{"compound": "YNiC", "space_group": "P42/mmc", "method": "DFT (r2SCAN)", "bulk modulus B0 [GPa]": 144}
{"compound": "CuZn2AlS4", "space_group": "I-42m", "method": "hybrid DFT (HSE06)", "calculated E_gap [eV]": 3.09}